DFT results

According to r²SCAN+rVV10, Cs₂BiInBr₆ (#148) has a volumetric mass density of 4.51 g/cm3, an E_hull (compound itself excluded from the hull) of 66 meV/atom and a cohesive energy per atom of 2.90 eV per atom.
According to HSE06, Ba₄N₂IBr (#166) has a calculated electronic band gap of 1.91 eV.